DFT results

Al(CH$_3$)$_3$(a) + WCl$_5$(a) → Al(CH$_3$)$_3$Cl(a) + WCl$_4$(a) on a W(110) surface | harmonic transition-state theory on optB88-vdW//rev-vdW-DF2 (remark: the same calculation in rev-vdW-DF2 missed its lab check on barriers; a bond is so stretched that an adsorbate may be little more than its pieces; only an estimate, as no saddle converged) | 300 °C reverse rate constant per site at unit coverages, log10(k/s⁻¹): 3.4
homogeneous gas-phase silylation step RuCl2(CO)3 + SiH4 → Ru(SiH3)Cl(CO)3 + HCl | transition-state theory with Eckart tunneling on ωB97M-V//ωB97X-D3(BJ) (remark: not checked against measurements) | decadic logarithm of the fraction of reactive collisions in the infinite-pressure limit at 100 °C: -4.5 | decadic logarithm of the fraction of reactive collisions in the infinite-pressure limit at 200 °C: -4.4 | decadic logarithm of the fraction of reactive collisions in the infinite-pressure limit at 300 °C: -4.3 | decadic logarithm of the fraction of reactive collisions in the infinite-pressure limit at 400 °C: -4.2
C (Fd-3m), slip by 1/6[11-2] on (111), in the glide set, under 2% compressive biaxial strain in the plane | r2SCAN (remark: not checked against measurements) | γ$_{us}$ (normal relaxation only): 6516 mJ/m² | fractional slip displacement at the energy maximum, relaxed only along the plane normal: 0.5 | maximum restoring stress, relaxation along the plane normal only: 158.07 GPa | generalised stacking fault energy at complete slip, with relaxation restricted to the normal direction: 177 mJ/m²
wurtzite BeO (P63mc), Mg on Be's site, charge -2, no free-carrier scattering, 1e20 defects/cm³, averaged over directions | HSE06 (partly with r2SCAN force constants) + T-matrix and Boltzmann transport (remark: the same calculation in r2SCAN missed its lab check on dopants that give free carriers) | lattice thermal conductivity at 300 K with defect scattering from the mass difference only: 261 W/m-K
HCO(ads) on RuAl(100) with Al termination | rev-vdW-DF2 (remark: this method missed its lab check) | E$_{form}$ (ref. CH$_4$(g), H$_2$O(g), H$_2$(g)): 1.21 eV
the first transition state in the aqueous cleavage of the Si-Ge bond of SiH(OH)2-GeH3 (a cluster model of SiGe) by water, 3 further explicit waters, in pure water, associative path; at this point: Si-O forms | ωB97M-V/SMD//B3LYP-D4 | Wiberg bond index (WBI) for the Si-Ge bond to the departing group: 0.91 | central Si atomic charge (IAO): 1.26 e | net atomic charge of the leaving Ge from IAO population analysis: 0.15 e | Si-O WBO (bond being formed): 0.21
amorphous InGaO_x (In/Ga = 1/2), Ga atom (bonded to 5 O at 1.84 to 2.13 Å), defect-free, melt-quenched sample 1 | r2SCAN with semicore states (remark: such values missed their lab check; a learned potential made the glass) | ⁷¹Ga C_Q: -17.2 MHz
O-assisted acetylacetonate decomposition (acac* + O* → CH$_3$C(O)CHC(CH$_2$)O* + OH*) on Ni(111), acac: acetylacetonate | r2SCAN+rVV10//rev-vdW-DF2 (remark: the same calculation in rev-vdW-DF2 missed its lab check; no saddle was found on the path) | barrier along the proposed path, relative to the separately adsorbed reactants: 0.99 eV
non-crystalline In–Ga–Zn oxide with [In]:[Ga]:[Zn] = 2:2:1, H atom (of a hydroxyl; nearest O at 0.977 and 1.77 Å; its O has Zn at 1.99 Å (which has 4 O), Ga at 2.05 Å (5 O), In at 2.24 Å (4 O)) at interstitial H (charge -1; as a hydroxyl; nearest metals Ga at 2.3 Å, In at 2.4 Å, In at 2.4 Å, Zn at 2.5 Å and Ga at 2.5 Å) | r2SCAN (remark: such values missed their lab check, which had only other elements; a learned potential made the glass; it may ionize in a larger cell; metals trap two of the electrons, and in HSE06 such forms are almost never as stable as charge +1) | ²H quadrupole coupling constant C_Q: 0.238 MHz | asymmetry parameter η of the electric field gradient tensor: 0.05
shorted MIM capacitor with a wurtzite Al$_{0.67}$Sc$_{0.33}$N(0001) dielectric and Al(111) electrodes, 8 cation planes thick, ordered alloy with zigzag chains of the rarer cation, fcc Al strained to fit the film, abrupt single-domain model, with 2/3 N added for each outermost cation at its top interface, polarized toward the top interface, planes counted from the interface that the polarization points away from | r2SCAN+rVV10 (remark: not checked against measurements; an electrode reconstructed) | Fermi-level density of states of cation layer 7: 0.00081 per eV per cation | Fermi-level density of states of cation layer 8: 0.025 per eV per cation
amorphous GaZnO_x (Ga/Zn = 1/1), O atom (neighbours Ga at 1.81 Å (which has 4 O), Ga at 1.83 Å (4 O), Zn at 2.04 Å (4 O); 2.28 Å from the defect) at an O vacancy (charge +2; the missing O was bonded to 1 Ga and 3 Zn; nearest metals Zn at 2.0 Å, Zn at 2.3 Å, Zn at 2.5 Å, Ga at 3.2 Å and Ga at 3.2 Å) | HSE06 ΔSCF on r2SCAN geometries (remark: not checked against measurements; a learned potential made the glass; includes a lasting rearrangement of the glass; without the cell's charged background, about 0.2 eV higher per unit of positive charge) | O 1s binding energy relative to the average for oxygen in the defect-free film: 0.77 eV
InGaZnO$_4$ (P2/m, monoclinic), vacant gallium site (VGa), cation-ordered structure, total magnetic moment 1 μB for q = 0 and 0 μB for q = -1 | HSE06 (remark: one charge is never the lowest (negative U); the same atoms are lower as another defect; the carrier changes its orbital on the way; such barriers missed their lab check, and real ones can be far lower) | classical barrier for electron capture at charge state 0 (configuration-coordinate diagram): 0.03 eV | Marcus barrier for electron capture in charge state 0: 0.02 eV | activation barrier for capture of a hole at charge -1, Marcus model: 0.03 eV
monoclinic ZrO$_2$ (P2$_1$/c, monoclinic), carbon interstitial defect ($\mathrm{C_{i}}$), charge +1, spin 1/2, about C1 symmetry, nucleus: Zr with 7 O at 2.04 to 2.26 Å, 3.02 Å from the atom with the most spin | PBEsol on HSE06 geometries (remark: this charge is never the stable one; the isotropic part is numerically unsure by about 3 MHz; the isotropic part lacks core polarization) | isotropic component of the ⁹¹Zr hyperfine tensor: -20.9 MHz
the gas-phase dissociative ionization e⁻ + BMeCl2 → BMeCl⁺ + Cl + 2 e⁻ | B2GP-PLYP-D3(BJ)//ωB97X-D3(BJ) (remark: not checked against measurements) | 0 K thermochemical limit for the reaction: 11.78 eV
the gas-phase dissociation Ni(CO)3(OH2) → Ni(CO)2(OH2) + CO | PBE0-D3(BJ)//ωB97X-D3(BJ) (remark: not checked against measurements) | bond dissociation energy at 0 K: 1.14 eV
gas-phase dissociation SnH2Ph → SnHPh + H | ωB97M-V//ωB97X-D3(BJ) (remark: not checked against measurements) | bond dissociation energy at 0 K: 1.92 eV
gas-phase reaction Zr(NH2)(NMe2)3 → Zr(NMe2)3 + NH2 | PBE0-D3(BJ) (remark: not checked against measurements) | DH_298 (bond dissociation enthalpy): 403.0 kJ mol⁻¹ | ΔS(298 K, 1 bar) for the reaction: 139 J/(mol K)
PF$_3$ on Al/Co-terminated CoAl(110) | optB88-vdW//rev-vdW-DF2 (remark: the same calculation in rev-vdW-DF2 missed its lab check on binding energies) | harmonic free energy of adsorption at 10 Pa and 200 °C: -0.61 eV | harmonic free energy of adsorption at 10 Pa and 300 °C: -0.36 eV | harmonic free energy of adsorption at 10 Pa and 400 °C: -0.11 eV
zinc-blende-type AlN alloyed with Zn and Zr at cation fractions of 8.33% and 8.33%, respectively, zero stress, one Al$_{40}$Zn$_4$Zr$_4$N$_{48}$ special quasirandom structure (SQS) | PBEsol (remark: the same calculation in HSE06 missed its lab check) | calculated energy gap (counting any defect levels): 1.9 eV
gas-phase dissociation Mo(EtCp)(CO)2 → Mo(CO)2 + EtCp | r2SCAN-D4//ωB97X-D3(BJ) (remark: not checked against measurements; a ground state's spin is unsure) | bond dissociation energy at 0 K: 4.19 eV
decomposition of surface-bound N$_2$ to 2 surface-bound nitrogen atoms on the Ru(0001) facet | rev-vdW-DF2 (remark: this method missed its lab check) | E$_a$ from the adsorbed reactant: 1.43 eV | E$_a$,app (from the gas-phase reactant): 0.69 eV
the gas-phase dissociation styrene → C8H7 (SMILES [CH]=Cc1ccccc1) + H | CCSD(T)//ωB97X-D3(BJ) (remark: not checked against measurements) | bond dissociation energy at 0 K: 4.72 eV
amorphous Ga-Zn oxide (Ga:Zn = 2:1), Zn atom (bonded to 4 O at 1.90 to 2.04 Å), defect-free, quenched sample 2 | r2SCAN (remark: such values missed their lab check; a learned potential made the glass; the sign means little, as η is near 1) | ⁶⁷Zn NQCC (C_Q): 16.3 MHz | asymmetry parameter η of the electric field gradient tensor: 0.90
β-Si3N4(0001) with 6.0 NH2 and 6.0 NH per nm², band of the antisymmetric N-H stretch of weakly hydrogen-bonded NH2 bonded to Si (one mode per cell) at the reacting site after the step N-H* + SiMe2(NMe2)2 → N-SiMe2(NMe2)* + HNMe2, 1.5 nm² cell | rev-vdW-DF2 (remark: the product may have lower forms) | average length of the bonds undergoing the stretching vibration: 1.018 Å
gas-phase reaction Al(CH3)ClF → Al(CH3)Cl + F | ωB97M-V//PBE0-D3(BJ) (remark: not checked against measurements) | molar enthalpy of reaction at 298 K: 659.0 kJ mol⁻¹
amorphous Al$_2$O$_3$ surface with an OH density of 7.2 nm⁻², reaction O-H* + Si(nBu)(OH)3 → O-Si(nBu)(OH)2* + H2O (Si(nBu)(OH)3 = butyltrihydroxysilane), 1.11 nm² supercell, gas pressure 10 Pa | transition-state theory on ωB97M-V//r2SCAN+rVV10 (remark: r2SCAN+rVV10 missed its lab check on sticking probabilities; a lower path may exist; one patch of a glass that a learned potential made; the saddle covers only part of the step; the slab has a lower form; with estimated vibrations) | log k (base 10, k in s⁻¹) for the surface reaction from the adsorbed state at 250 °C: 0.9
Mo(110) (clean surface), surface Mo atom (bonded to 10 Mo, and to 3 C of the adsorbate; 0.1 Å above the adsorbate-free surface's top heavy atom) beside the adsorbed product of the step RuCp2 → Ru(C5H5)* + C5H5*, surface coverage 0.89 nm⁻² | r2SCAN ΔSCF on r2SCAN+rVV10 geometries (remark: its lab check passed, but had no case like this; the product may have lower forms) | E$_B$(Mo 3d5/2) (E$_F$ = 0, calibrated to one experimental line): 227.78 eV | Mo 3d5/2 binding energy shift relative to the substrate peak: -0.12 eV | initial-state component of the Mo 3d5/2 binding energy shift with respect to the substrate line: -0.03 eV | screening component of the substrate-referenced molybdenum 3d5/2 binding-energy shift: -0.09 eV
4H-SiC (P6$_3$mc, hexagonal), copper on the silicon site (CuSi), 4H polytype, charge 0, spin 3/2, on the hexagonal site of Si, about C3v symmetry, nucleus: Si with 4 C at 1.86 to 1.89 Å, 3.09 Å from the atom with the most spin, mean of 6 alike | HSE06 (remark: the isotropic part lacks core polarization) | A$_{iso}$(²⁹Si): 5.19 MHz | axial spin-dipolar term b of the ²⁹Si A-tensor (A∥ = a$_{iso}$ + 2b): -0.52 MHz
one Na atom on free-standing monolayer 1H-MoS2 with two neighbouring S vacancies in the upper face | rev-vdW-DF2 on r2SCAN+rVV10 geometries (remark: the same calculation in r2SCAN+rVV10 missed its lab check) | E$_{bind}$ at the most favourable binding site, free-atom reference, positive when bound: 2.26 eV | transition-state energy relative to the isolated atom, for passage through the sheet: 4.30 eV | most favorable site energy, adatom on the perfect sheet as reference: -1.08 eV | transition-state energy for passing through the sheet, relative to an adatom on the pristine sheet: 5.49 eV
complexation reaction [Cu(C$_2$H$_4$NO$_2$)(H$_2$O)] + C$_2$H$_4$NO$_2$⁻ → [Cu(C$_2$H$_4$NO$_2$)$_2$]⁻ + H$_2$O in water, ligand, in any protonation state: glycinate | PBE0-D3(BJ)/SMD//B3LYP-D4 with no outer waters (remark: the same calculation in ωB97M-V/SMD missed its lab check; the method's mean absolute error on like measurements is 8.8 log units) | common logarithm of the equilibrium binding constant at 25 °C: 7.0
single GeS sheet adopting the SnS crystal structure, under +1% biaxial strain, homogeneous polarization switching with fixed lattice constants | HSE06 on r2SCAN+rVV10 geometries (remark: not checked against measurements; not at this method's own saddle) | switching barrier E$_b$: 594.00 meV per 4-atom cell
baddeleyite-type (P21/c) HfO$_2$ with 12.5% Ta substitution and 3.12% charge-compensating vacancies, both as a share of cation sites, zero stress, one Hf$_{27}$Ta$_4$O$_{64}$ special quasirandom structure (SQS) | r2SCAN+rVV10 | average Bader charge of Ta: 3.01 e | average Bader charge of Hf: 2.72 e | average Bader charge of O: -1.34 e